Computed values

1. the gas-phase reaction MoCl4(PMe3)2 → MoCl4(PMe3) + PMe3: PBE0-D3(BJ) Mo-P bond distance to the departing ligand in the reactant complex 2.543 Å, overall Wiberg-Mayer bond order between the leaving ligand and the rest of the complex 0.48, relaxed bond force constant k_relaxed for the bond that dissociates 119 N/m, Bader charge of the leaving ligand in the reactant 0.27 e, non-ZPE-corrected dissociation energy to fragments in their unrelaxed geometries 200 kJ mol⁻¹